{"formula": "half-Heusler MgAuSn", "sg": "F-43m", "xc": "r2SCAN+rVV10", "enthalpy of formation [eV per atom]": -0.5}
{"formula": "tetragonal Pd3Zn", "sg": "I4/mmm", "xc": "r²SCAN", "enthalpy of formation [eV per atom]": -0.3}
{"formula": "tetragonal Ca3Hg2", "sg": "P4/mbm", "xc": "r2SCAN+rVV10", "enthalpy of formation [eV per atom]": -0.5, "experiment": "formation enthalpy -239 kJ/mol (298 K, Knudsen effusion mass spectrometry)"}
{"formula": "tetragonal CsZnF4", "sg": "P4/mmm", "xc": "r²SCAN", "enthalpy of formation [eV per atom]": -2.4}
{"formula": "tetragonal AlSbO4", "sg": "I41md", "xc": "r²SCAN", "enthalpy of formation [eV per atom]": -2.3}
{"formula": "triclinic Dy30O43(SO2)", "sg": "P-1", "case": "spin-restricted", "xc": "r²SCAN", "enthalpy of formation [eV per atom]": -3.8}
{"formula": "Hg3CdTe4", "sg": "P-43m", "xc": "HSEsol", "enthalpy of formation [eV per atom]": -0.3}
{"formula": "trigonal Cu2PdTe6", "sg": "P-31m", "xc": "r2SCAN+rVV10", "enthalpy of formation [eV per atom]": -0.1}
{"formula": "Cd2AuAlS4", "sg": "Fmm2", "xc": "r²SCAN", "enthalpy of formation [eV per atom]": -0.8}
{"formula": "orthorhombic Zr5B6", "sg": "Cmmm", "xc": "r²SCAN", "enthalpy of formation [eV per atom]": -0.8}
{"formula": "monoclinic SbO(PO4)", "sg": "C2/c", "xc": "r²SCAN", "enthalpy of formation [eV per atom]": -1.9}
{"formula": "NiCuAl", "sg": "Cmcm", "xc": "r²SCAN", "enthalpy of formation [eV per atom]": -0.4}
{"formula": "monoclinic IrNb15N20", "sg": "Cm", "xc": "r²SCAN", "enthalpy of formation [eV per atom]": -1.1}
{"formula": "L12 FeNi3", "sg": "Pm-3m", "xc": "r²SCAN", "enthalpy of formation [eV per atom]": -0.1}
{"formula": "BeCdGe2P4", "sg": "I-42m", "xc": "r²SCAN", "enthalpy of formation [eV per atom]": -0.2}
{"formula": "monoclinic Cu2Ta4O11", "sg": "C2/c", "xc": "HSE06", "enthalpy of formation [eV per atom]": -2.5}
{"formula": "rhombohedral KSbTe2", "sg": "R-3m", "xc": "r2SCAN+rVV10", "enthalpy of formation [eV per atom]": -0.6}
{"formula": "tetragonal Mg4Rh3Zn", "sg": "I4/mmm", "xc": "r²SCAN", "enthalpy of formation [eV per atom]": -0.5}
{"formula": "orthorhombic ZrNb2C2", "sg": "Immm", "xc": "r²SCAN", "enthalpy of formation [eV per atom]": -0.7}
{"formula": "hexagonal DyMg2Cu9", "sg": "P63/mmc", "xc": "r²SCAN", "enthalpy of formation [eV per atom]": -0.2}
{"formula": "NaGaSi2O6", "sg": "C2/c", "xc": "r2SCAN+rVV10", "enthalpy of formation [eV per atom]": -2.7}
{"formula": "BaLa2O4", "sg": "Fd-3m", "xc": "HSE06", "enthalpy of formation [eV per atom]": -3.3}
{"formula": "rutile-type RuO2", "xc": "PBEsol", "enthalpy of formation [eV per atom]": -1.1, "experiment": "formation enthalpy -72.8 kcal/mol (298 K)"}
{"formula": "Ca4SeS3", "sg": "Pm-3m", "xc": "r²SCAN", "enthalpy of formation [eV per atom]": -2.4}